When a sheet of WSTe is calculated with PBE, the theoretical E_gap is 1.23 eV.
When orthorhombic tridymite (silica) (C222₁) (uniaxial [100] strain of -0.8%) is calculated with SevenNet-l3i5+D3(BJ) (machine-learned potential), the total energy per atom referenced to zero strain is 0.169 meV per atom and the uniaxial tensile stress (negative in compression) is -0.473 GPa.